Computed values

## V2CSi [R-3m], +1.5% (0001) biaxial strain
PW91 results
mean Fermi velocity ⟨vF⟩: 2.904 10⁵ m/s

## TaTiN2 [Imm2], Imm2 ordering, 75% unlike pairs
LDA results
calculated band gap: 0.00 eV

## Gd2Pt2O7 pyrochlore
PBE+U results
largest atomic spin magnetic moment: 6.840 μB

## tetragonal perovskite BTO, +2.4% (110) biaxial strain, out-of-plane dimension fixed
r²SCAN results
strain-induced change in total energy: 13.61 meV atom⁻¹
mean in-plane stress σ∥ (positive = tensile): 6.580 GPa

## Bi2Sb2Se3Te3 [Cm]
SevenNet-0+D3(BJ) (machine-learned potential) results
E_form: -0.26 eV atom⁻¹

## ordered Sn0.5Ge0.5S [P4/mmm]
MACE-MPA-0 (machine-learned potential) results
mean atomic volume: 22.7 A^3/atom

## BaPCl [Cc], -1% (001) biaxial strain
r²SCAN results
unit-cell edge length a: 9.355 angstrom
unit-cell parameter b: 4.790 angstrom
lattice parameter c: 9.330 angstrom
density: 3.656 g/cm^3
average distance from each atom to its closest neighbor: 2.560 angstrom
shortest Cl–X distance (X in the first shell): 2.248 angstrom

## Mg2PrFeIn2 [P-62m]
GGA-PBE results
unit-cell edge length a: 10.31 angstrom
lattice parameter c: 4.406 angstrom

## half-Heusler HfNiSi, external pressure of 4 GPa
GW (G0W0@PBE) results
calculated band gap: 1.31 eV

## ThRu3Si2 [P6/mmm], +3% (11-20) biaxial strain, out-of-plane dimension fixed
PET-OMat-S (machine-learned potential) results
strain-induced change in total energy: 39.72 meV atom⁻¹
mean in-plane stress σ∥ (positive = tensile): 11.76 GPa

## rutile germania, external pressure of 4.5 GPa
RPBE+U results
reciprocal of the direction-averaged inverse hole effective mass: 1.341 m0

## La2CdSnO6 [P21/c], +2.4% shear strain between [100] and [010]
GGA-PBEsol results
remark: doubtful
reciprocal of the direction-averaged inverse hole effective mass: 1.040 m0